According to r2SCAN ΔSCF on r2SCAN+rVV10 geometries, a C atom (in CH3F4W; bonded to 3 H and W) of the adsorbed product of the step O-WF5* + AlMe3 → O-WMeF4* + AlMe2F (earlier: WF6 binds at O-H and loses F as HF) on α-cristobalite SiO2(101) with 4.9 single silanols per nm² (coverage 0.61 per nm²) (remark: its lab check passed, but had no case like this; the product may have lower forms) has a C 1s binding energy (referenced to the vacuum level of the adsorbate-free surface, calibrated to one measured line) of 289.87 eV.